Calculated properties

gas-phase reaction Pt(MeCp)(CH3)3 → Pt(CH3)2 + cyclo[C(CH3)CHCH(CH3)CHCH] by optB88-vdW//PBE0-D3(BJ) (remark: not checked against measurements) -> reaction enthalpy at 298 K 121.8 kJ/mol
gas-phase reaction RuO3 → RuO2 + O by ωB97M(2)//PBE0-D3(BJ) (remark: not checked against measurements) -> reaction enthalpy at 298 K 447.0 kJ/mol